Computed values

crystal	space group	functional	result
CuInZrS3 (copper indium zirconium sulfide)	P2_1/m, No. 11	r2SCAN	average Bader volume per Cu atom 12.2 Å³; average Bader volume per In atom 27.5 Å³; average Bader volume per Zr atom 12.5 Å³; average Bader volume per S atom 26.5 Å³
CsAg7S4	P4/n	r2SCAN	average Bader volume per Cs atom 35.4 Å³; average Bader volume per Ag atom 19.3 Å³; average Bader volume per S atom 23.9 Å³
NaMgFeS3O12	R-3, No. 148	r2SCAN+U	average Bader volume per Na atom 9.3 Å³; average Bader volume per Mg atom 4.6 Å³; average Bader volume per Fe atom 7.5 Å³; average Bader volume per S atom 3.4 Å³; average Bader volume per O atom 16.1 Å³
Ti5Ru4In	P4/mmm	r2SCAN	average Bader volume per Ti atom 9.9 Å³; average Bader volume per Ru atom 20.1 Å³; average Bader volume per In atom 23.5 Å³
La5CO4	I4/m, No. 87	r2SCAN	average Bader volume per La atom 20.9 Å³; average Bader volume per C atom 18.3 Å³; average Bader volume per O atom 13.9 Å³
La7SbBr12	R-3, No. 148	r2SCAN+rVV10	average Bader volume per La atom 24.5 Å³; average Bader volume per Sb atom 40.5 Å³; average Bader volume per Br atom 40.1 Å³
La2W2C3 (lanthanum tungsten carbide)	C2/m, No. 12	r2SCAN	average Bader volume per La atom 20.7 Å³; average Bader volume per W atom 17.1 Å³; average Bader volume per C atom 13.3 Å³
C4H4IN3	Cmce, No. 64	r2SCAN+rVV10	average Bader volume per C atom 8.3 Å³; average Bader volume per H atom 4.8 Å³; average Bader volume per N atom 15.6 Å³; average Bader volume per I atom 43.5 Å³
Sr2Pt4InSn3	P-4m2	r2SCAN	average Bader volume per Sr atom 19.2 Å³; average Bader volume per Pt atom 27.5 Å³; average Bader volume per In atom 20.1 Å³; average Bader volume per Sn atom 21.2 Å³
CdBa2TeO6	R-3, No. 148	r2SCAN	average Bader volume per Ba atom 22.6 Å³; average Bader volume per Cd atom 13.1 Å³; average Bader volume per Te atom 8.3 Å³; average Bader volume per O atom 13.4 Å³
Ag(AsF6)F	Imma	r2SCAN	average Bader volume per Ag atom 15.3 Å³; average Bader volume per As atom 5.1 Å³; average Bader volume per F atom 15.0 Å³
KFeO2	Pbca	r2SCAN+U	average Bader volume per K atom 19.1 Å³; average Bader volume per Fe atom 9.8 Å³; average Bader volume per O atom 16.8 Å³
Hf2RuPdSb2 (hafnium ruthenium palladium antimonide)	I-42d, No. 122	r2SCAN	average Bader volume per Hf atom 15.1 Å³; average Bader volume per Ru atom 21.8 Å³; average Bader volume per Pd atom 21.6 Å³; average Bader volume per Sb atom 25.7 Å³
Ba3MoO6	C2/m	r2SCAN	average Bader volume per Ba atom 23.9 Å³; average Bader volume per Mo atom 8.4 Å³; average Bader volume per O atom 14.8 Å³
TiCo3Al2	Cmmm	r2SCAN	average Bader volume per Ti atom 9.0 Å³; average Bader volume per Co atom 17.1 Å³; average Bader volume per Al atom 5.9 Å³
TaNbSe3 (tantalum niobium selenide)	P2_1/m, No. 11	r2SCAN	average Bader volume per Ta atom 14.2 Å³; average Bader volume per Nb atom 14.8 Å³; average Bader volume per Se atom 24.6 Å³